ordered In0.4Al0.6As in R3m, rhombohedral, (11-20) surface, 8.3 Å film
functional: PET-OMAD-S (machine-learned potential)
surface formation energy: 0.63 J m⁻²